Computed values

[scalar-relativistic PBE0] an isolated pair of neutral Al and Se atoms, lowest electronic state found, relative to the separate atoms (remark: not checked against measurements; the basis may hold a barely bound electron too tightly): interatomic potential at 0.6 Å = 520.0 eV
[ωB97M-V//ωB97X-D3(BJ)] gas-phase dissociation Si(NH2)(NMe2)3⁺ → Si(NMe2)3 + NH2⁺ (remark: not checked against measurements): energy of dissociation at 0 K = 8.70 eV